{"compound": "GdIBr", "space_group": "P63mc, no. 186", "method": "r²SCAN+rVV10", "density [g/cm³]": 6.08, "energy above competing phases [meV/atom]": 12, "cohesive energy [eV/atom]": 4.15}